G0W0@ωB97X-D3(BJ)//ωB97X-D3(BJ) predicts that gaseous AsCl2(OiPr) (name: dichloro(isopropoxy)arsine) (remark: not checked against measurements) has a binding energy of occupied level 16 (counted from the highest, with levels of like energy grouped) of 20.5 eV, a binding energy of occupied level 17 (counted from the highest, with levels of like energy grouped) of 22.8 eV, a binding energy of occupied level 18 (counted from the highest, with levels of like energy grouped) of 24.8 eV, a binding energy of occupied level 19 (counted from the highest, with levels of like energy grouped) of 25.0 eV, a binding energy of occupied level 20 (counted from the highest, with levels of like energy grouped) of 26.0 eV and a binding energy of occupied level 21 (counted from the highest, with levels of like energy grouped) of 31.6 eV.